First-principles data

SrMg2Ir4Si4 (I-42m), -2% uniaxial strain along [100]; GGA-PBEsol; density of electronic states g(E) within roughly 0.4 eV on either side of the Fermi level: 0.384 states/eV per atom; energy relative to the unstrained structure: 3.916 meV/atom; σ (uniaxial, tension positive): -3.522 GPa
YNiCu (Pmma, orthorhombic); r²SCAN; longest Y–X distance (X = first-shell neighbor): 3.131 angstrom
B4P2AsSb (P3m1); r²SCAN; Debye temperature from elastic constants: 737.3 K
Ca2V3O8 (C2/m), +1.5% biaxial strain in the (001) plane; r²SCAN; largest local magnetic moment (spin contribution): 0.864 Bohr magnetons; energy relative to the unstrained structure: 1.726 meV/atom; avg. in-plane stress (+ = tension): 0.587 GPa
SnSi6C3Ge4 (Cm, monoclinic); PET-OMat-S (machine-learned potential); volume: 16.8 A^3/atom
GaAl4N2As3 (I-4m2, tetragonal), lattice parameters set to InAl4N2As3 values; GGA-PBEsol; arithmetic mean of the Voigt and Reuss shear moduli: 47.09 GPa; modulus of elasticity (Hill average): 118.9 GPa; C11: 145.0 GPa; C12: 58.27 GPa; C13: 62.38 GPa; C33: 103.9 GPa
Mg2PbO4 (C2/m, monoclinic); mTASK; optical transition energy (median): 8.612 eV
TiRh4ZnCdAl (P4mm, tetragonal), +3% [001] uniaxial strain; SevenNet-0 (machine-learned potential); volume: 14.8 A^3/atom
TiMo2S3Se3 (Cm, monoclinic); PET-MAD-S 1.6 (machine-learned potential) (remark: doubtful: it includes the strain energy of another functional's geometry); E_f: -1.00 eV/atom
Rb2TaNbO6 (Imm2, orthorhombic), under +2.25% shear between [010] and [100]; HSE; average nearest-neighbor distance ⟨dNN⟩: 2.078 angstrom; distance from oxygen to the closest atom in its first coordination shell: 1.856 angstrom; longest O–X distance (X = first-shell neighbor): 2.006 angstrom
BaNa2GeSSe3 (P1, triclinic); DFT-LDA (remark: doubtful: it includes the strain energy of another functional's geometry); E_f: -1.20 eV/atom
calcium orthovanadate (C2/m, monoclinic), -2.25% [010] uniaxial strain; r²SCAN; volume: 12.9 A^3/atom
Ge3Si3N8 (R3, rhombohedral); GGA-PBEsol; volume: 10.4 A^3/atom
Sc3GaAl3N7 (R3m, rhombohedral); HSE; theoretical band-gap energy: 2.18 eV
InGa2 (I4/mmm), +3% biaxial strain in the (001) plane, other dimensions held; BEEF-vdW (remark: doubtful: the k-mesh, or the interpolation on it, may be too coarse); energy relative to the unstrained structure: 7.757 meV/atom; avg. in-plane stress (+ = tension): 1.849 GPa
La3AgO6 (P2/m, monoclinic), lattice parameters set to La3CuO6 values; r²SCAN; average nearest-neighbor distance ⟨dNN⟩: 2.157 angstrom; avg. NN distance at the Ag site (4 neighbors): 1.980 angstrom